Calculated properties

We ran ωB97X-D3(BJ) on gaseous RuCl3(NH2) (name: amidotrichlororuthenium) and found that its widest Cl–Ru–N angle is 116 deg.